With r²SCAN, we obtain for monoclinic Sr2Ag2HfSe5 (C2/m) a harmonic average of the effective mass of holes over crystal directions of 0.399 m0, a G_Hill of 26.80 GPa, an aggregate Young's modulus Y (VRH) of 69.74 GPa, a ν_VRH of 0.301 and a polycrystalline longitudinal sound velocity of 3.853 km/s.
With LDA, we obtain for MgH2CdO2Cl2 (P3m1) a harmonic average of the effective mass of holes over crystal directions of 1.151 m0.
Calculations on tetragonal Ga4GeO4 (I-4) with SCAN+rVV10 yield a harmonic average of the effective mass of holes over crystal directions of 2.180 m0.
With r²SCAN, we obtain for monoclinic InGaV2O8 (C2/m) (remark: doubtful) a harmonic average of the effective mass of holes over crystal directions of 1.920 m0.
Calculations on BeHg3S4 (P-43m) with PBEsol yield a harmonic average of the effective mass of holes over crystal directions of 0.865 m0, a G_Hill of 22.90 GPa, an aggregate Young's modulus Y (VRH) of 61.75 GPa, a highest zone-center phonon frequency of the computed cell of 480.1 cm^-1, an E_mix (ref. BeS and HgS, both F-43m) of 43.64 meV/atom and a ν_VRH of 0.348.
With mBJ, we obtain for orthorhombic SnPb3SSe2Te (Pmm2) (remark: doubtful) a harmonic average of the effective mass of holes over crystal directions of 0.096 m0.
With PBEsol, we obtain for trigonal Sr3S2Se (P-3m1) a harmonic average of the effective mass of holes over crystal directions of 0.504 m0, a G_Hill of 32.61 GPa, an aggregate Young's modulus Y (VRH) of 80.47 GPa, an elastic stiffness coefficient c11 of 91.25 GPa and an elastic stiffness coefficient c12 of 25.73 GPa.
With PBEsol, we obtain for monoclinic Ba4SnSiO8 (Pm) (remark: doubtful) a harmonic average of the effective mass of holes over crystal directions of 4.314 m0.
Calculations on cubic Tl3TaTe4 (I-43m) with SOGGA11 yield a harmonic average of the effective mass of holes over crystal directions of 1.912 m0.
Calculations on rhombohedral Ba2SrSc4O9 (R-3m) with LDA yield a harmonic average of the effective mass of holes over crystal directions of 1.152 m0.
Calculations on tetragonal Sr3Sc2Au2O5Se2 (I4/mmm) with LDA yield a harmonic average of the effective mass of holes over crystal directions of 0.539 m0.
With LDA, we obtain for ZrPtGe (F-43m) a harmonic average of the effective mass of holes over crystal directions of 0.414 m0, a G_Hill of 67.06 GPa, an aggregate Young's modulus Y (VRH) of 177.8 GPa, an elastic stiffness coefficient c11 of 236.1 GPa and an elastic stiffness coefficient c12 of 137.2 GPa.
Calculations on monoclinic CdZn3TeSe3 (Pm) with PBEsol (remark: doubtful) yield a harmonic average of the effective mass of holes over crystal directions of 0.188 m0.
Calculations on rhombohedral CdPb2Zn2Se5 (R3m) with r²SCAN yield a harmonic average of the effective mass of holes over crystal directions of 0.586 m0.
Calculations on cubic calcium scandate (CaSc2O4) (Fd-3m) with v2-sregTM yield a harmonic average of the effective mass of holes over crystal directions of 1.580 m0.
Calculations on tetragonal K2HgTe2 (I4/mmm) with PBEsol+D3(BJ) yield a harmonic average of the effective mass of holes over crystal directions of 0.630 m0.
With r²SCAN, we obtain for monoclinic Ba2Se5S (C2) a harmonic average of the effective mass of holes over crystal directions of 0.670 m0 and a highest zone-center phonon frequency of the computed cell of 370.9 cm^-1.
With LDA, we obtain for tetragonal CsRbCa2Sb2 (P4mm) a harmonic average of the effective mass of holes over crystal directions of 0.800 m0.
Calculations on orthorhombic LuScS2F2 (Imma) with MVS (remark: doubtful) yield a harmonic average of the effective mass of holes over crystal directions of 0.522 m0.
Calculations on rhombohedral B5P2As2Sb (R3m) with PBEsol yield a harmonic average of the effective mass of holes over crystal directions of 0.319 m0, a G_Hill of 125.4 GPa, an aggregate Young's modulus Y (VRH) of 290.0 GPa, an elastic stiffness coefficient c11 of 317.7 GPa and an elastic stiffness coefficient c12 of 56.62 GPa.
With PBEsol+D3(BJ), we obtain for orthorhombic Al2PBi (Pmc21) (remark: doubtful: the gap is so narrow that the bands may be inverted) a harmonic average of the effective mass of holes over crystal directions of 0.240 m0.
With SCAN+rVV10, we obtain for monoclinic SnSiS2Se2 (C2) a harmonic average of the effective mass of holes over crystal directions of 0.668 m0.
With PBEsol+D3, we obtain for monoclinic Sr4O3F2 (C2/m) (remark: doubtful) a harmonic average of the effective mass of holes over crystal directions of 2.027 m0.
With PBEsol, we obtain for SrLa2PbO6 (R-3) a harmonic average of the effective mass of holes over crystal directions of 1.138 m0, a G_Hill of 41.99 GPa, an aggregate Young's modulus Y (VRH) of 107.7 GPa, an elastic stiffness coefficient c11 of 182.9 GPa and an elastic stiffness coefficient c12 of 83.99 GPa.